Calculated properties

formula  symmetry  system  theory  result  experimental value
vanadium pentoxide (V2O5)  Pmmn, #59  -  GW (G₀W₀@r2SCAN)  calculated band gap E_g 4.0 eV  optical gap = 2.2 eV (orthorhombic, single crystal, optical absorption edge)
Zr2C  R-3m  spin-orbit: if heavy  phonons alone in r2SCAN, at 300 K  phonon-limited electrical resistivity at 300 K (r2SCAN, including any spin-orbit correction) 25.36 μΩ cm; electron mean free path λ at 300 K (r2SCAN, with any SOC correction) 6.4 nm  -